[r2SCAN meta-GGA] VHf5N6 (C2/m): incompressibility = 268 GPa
[r2SCAN meta-GGA] Mo5V6Sb (Immm): incompressibility = 222 GPa
[r²SCAN+rVV10] CuCs2Br7 (I4/mmm): incompressibility = 17 GPa
[r²SCAN+rVV10] CaBa2Sb2 (P21/c): incompressibility = 29 GPa
[r2SCAN meta-GGA] Zr2SrBa2O7 (I4/mmm): incompressibility = 131 GPa
[r²SCAN+rVV10] C8H8Cl2N4Zn (Ccce): incompressibility = 21 GPa
[r²SCAN+rVV10] ZrBr3 (P63/mcm): incompressibility = 16 GPa
[r2SCAN meta-GGA] CuPd2Fe (I4/mmm): incompressibility = 181 GPa
[r2SCAN meta-GGA] Ni9Mn2Nb (P4/mmm): incompressibility = 199 GPa
[r2SCAN meta-GGA] PdFe4Ti (F-43m): incompressibility = 159 GPa
[r2SCAN meta-GGA] RuCoMgGe (F-43m): incompressibility = 154 GPa
[r2SCAN meta-GGA] Sc4Pt2CuAu (R-3m): incompressibility = 126 GPa
[r2SCAN meta-GGA] CaSr2O3 (Fddd): incompressibility = 99 GPa
[r2SCAN meta-GGA] BaSrZrSnO6 (F-43m): incompressibility = 165 GPa
[r²SCAN+rVV10] CH3Cl (Cmc21): incompressibility = 10 GPa
[r2SCAN meta-GGA] Ga3In2NiY3 (P-62m): incompressibility = 75 GPa
[r²SCAN+rVV10] Bi3Y10Sb3 (P-62m): incompressibility = 68 GPa
[r2SCAN meta-GGA] Sn3Pd12Sb (P4/mmm): incompressibility = 166 GPa
[r2SCAN meta-GGA] Pb3NiTm5 (P63/mcm): incompressibility = 67 GPa
[r2SCAN meta-GGA] AgPtPS2 (Cmc21): incompressibility = 110 GPa
[r2SCAN meta-GGA] Al3NiLa (Pnma): incompressibility = 83 GPa
[r2SCAN meta-GGA] AuPdRhZr (Pmmm): incompressibility = 197 GPa
[r²SCAN+rVV10] AuLaCaSe3 (Cmcm): incompressibility = 52 GPa
[r2SCAN meta-GGA] Y2Zn7Al (P-4m2): incompressibility = 86 GPa